DFT results

Calculations on the tetragonal BaLa2O2 (101) surface [I4/mmm] (film 12.2 angstroms in thickness) with MACE-MPA-0 (machine-learned potential) yield a specific surface energy of 0.43 J/m2. With DFT (PBEsol), we obtain for the monoclinic Li2CaBr4 (110) surface [C2/m] (film 16.2 angstroms in thickness) a specific surface energy of 0.23 J/m2. Calculations on the (11-20) surface of BaSnO3 [R-3] (8.5 Å film) with DFT (r2SCAN) yield a specific surface energy of 0.78 J/m2. Calculations on the trigonal CsRbPtC2 (11-20) surface [P3m1] (film 8.2 angstroms in thickness) with hybrid DFT (HSE06) yield a specific surface energy of 0.32 J/m2. Calculations on the tetragonal RuIr3 (110) surface [P4/mmm] (film 3.8 angstroms in thickness) with PET-OMat-S (machine-learned potential) yield a specific surface energy of 2.90 J/m2. Calculations on the hexagonal NaICl2 (11-20) surface [P63/mmc] (film 10.9 angstroms in thickness) with hybrid DFT (HSE06) yield a specific surface energy of 0.09 J/m2. With PET-OMat-S (machine-learned potential), we obtain for the rhombohedral SrPtAl2 (11-20) surface [R-3m] (film 4.3 angstroms in thickness) a specific surface energy of 0.87 J/m2. Calculations on the trigonal IrCu3Al6 (11-20) surface [P3m1] (film 4.1 angstroms in thickness) with DFT (PBEsol) yield a specific surface energy of 1.50 J/m2. Calculations on the hexagonal Ru5Rh (11-20) surface [P-6m2] (film 8.1 angstroms in thickness) with PET-MAD-S 1.6 (machine-learned potential) yield a specific surface energy of 3.35 J/m2. Calculations on the trigonal NiPtBi2 (10-10) surface [P-3m1] (film 11.1 angstroms in thickness) with hybrid DFT (HSE06) (remark: doubtful: it includes the strain energy of another functional's geometry) yield a specific surface energy of 0.67 J/m2. With DFT (r2SCAN), we obtain for the monoclinic CsVCl6 (010) surface [C2/m] (film 10.3 angstroms in thickness) a specific surface energy of 0.06 J/m2. With DFT (PBEsol), we obtain for the monoclinic trivanadium tetrasulfide (010) surface [C2/m] (film 7.9 angstroms in thickness) (remark: not the ground state) a specific surface energy of 1.21 J/m2. Calculations on the hexagonal Sc2Co3Ga (10-10) surface [P63/mmc] (film 12.9 angstroms in thickness) with r2SCAN+rVV10 (remark: doubtful: it includes the strain energy of another functional's geometry) yield a specific surface energy of 2.14 J/m2. With DFT (PBEsol), we obtain for the (10-10) surface of Ti2AlN [P63/mmc] (7.7 Å film) a specific surface energy of 2.77 J/m2. Calculations on the orthorhombic MgNiSn2 (100) surface [Cmmm] (film 6.9 angstroms in thickness) with GAM (remark: doubtful: it includes the strain energy of another functional's geometry) yield a specific surface energy of 0.58 J/m2. With DFT (PBEsol), we obtain for the (11-20) surface of InAl2 [P-3m1] (6.0 Å film) a specific surface energy of 0.68 J/m2. Calculations on the (11-20) surface of Be2Zr [P6/mmm] (9.5 Å film) with PET-OMAD-S (machine-learned potential) yield a specific surface energy of 2.22 J/m2. With hybrid DFT (HSE06), we obtain for the orthorhombic vanadium(IV) oxide (010) surface [Cmcm] (film 10.4 angstroms in thickness) (remark: doubtful: it includes the strain energy of another functional's geometry) a specific surface energy of 2.45 J/m2. Calculations on the monoclinic Ca2Rh2Sb (100) surface [C2/c] (film 14.4 angstroms in thickness) with HISS (remark: doubtful: it includes the strain energy of another functional's geometry) yield a specific surface energy of 1.08 J/m2. With SevenNet-l3i5 (machine-learned potential), we obtain for the Heusler HfNi2Ga (110) surface (film 4.2 angstroms in thickness) a specific surface energy of 1.29 J/m2. With PET-OMat-S (machine-learned potential), we obtain for the (11-20) surface of LaAlWO6 [P312] (7.6 Å film) a specific surface energy of 1.25 J/m2. Calculations on the orthorhombic ordered TaNiGe0.5Si0.5 (010) surface [Pmc21] (film 21.2 angstroms in thickness) with SevenNet-0 (machine-learned potential) yield a specific surface energy of 1.95 J/m2. Calculations on the tetragonal Ba4AgIn (101) surface [P4/mmm] (film 15.9 angstroms in thickness) with HISS (remark: doubtful: it includes the strain energy of another functional's geometry) yield a specific surface energy of 0.47 J/m2. With GAM, we obtain for the (110) surface of BaYIn2 [P4/mmm] (8.3 Å film) (remark: doubtful: it includes the strain energy of another functional's geometry) a specific surface energy of 0.65 J/m2. With DFT (PBEsol), we obtain for the rock salt cerium monoantimonide (110) surface (film 13.3 angstroms in thickness) a specific surface energy of 1.15 J/m2. With DFT (r2SCAN), we obtain for the tetragonal YCo2Ge2 (100) surface [I4/mmm] (film 5.8 angstroms in thickness) a specific surface energy of 2.01 J/m2. With DFT (r2SCAN), we obtain for the L12 Au3Cu (311) surface (film 4.8 angstroms in thickness) a specific surface energy of 1.09 J/m2. Calculations on the orthorhombic lanthanum monogermanide (100) surface [Cmcm] (film 4.5 angstroms in thickness) with HISS (remark: doubtful: it includes the strain energy of another functional's geometry) yield a specific surface energy of 1.23 J/m2. Calculations on the trigonal CsInBiH (11-20) surface [P3m1] (film 9.5 angstroms in thickness) with LAK (remark: doubtful: it includes the strain energy of another functional's geometry) yield a specific surface energy of 0.33 J/m2. Calculations on the (110) surface of HfZr3NbN5 [I4mm] (6.8 Å film) with hybrid DFT (HSE06) (remark: doubtful: it includes the strain energy of another functional's geometry) yield a specific surface energy of 1.50 J/m2. With DFT (r2SCAN), we obtain for the orthorhombic LaSO (110) surface [Cmce] (film 8.0 angstroms in thickness) a specific surface energy of 0.98 J/m2. Calculations on the (010) facet of suredaite (PbSnS3) (film 7.8 angstroms in thickness) with DFT (LDA) (remark: doubtful: it includes the strain energy of another functional's geometry) yield a specific surface energy of 0.59 J/m2.